Calculated properties

r²SCAN+rVV10//rev-vdW-DF2 run on MoO(acac)2(OH) adsorbed on Mo(110), acac: acetylacetonate (remark: the same calculation in rev-vdW-DF2 missed its lab check; some starts fell apart, so it may be short-lived) finished: formation energy w.r.t. Mo(s) + CH₄(g) + H₂O(g) + H₂(g) = 4.38 eV
optB88-vdW//rev-vdW-DF2 run on adsorbed CH₃C(CH)CH₃ on Ru(101̄1) (remark: the same calculation in rev-vdW-DF2 missed its lab check) finished: formation energy with CH₄(g) and H₂(g) as reference states = 2.07 eV